DFT results

Q: What does HSE03 give for BaCaCoWO6 [F-43m]?
A: The largest on-site spin moment is 2.731 μB.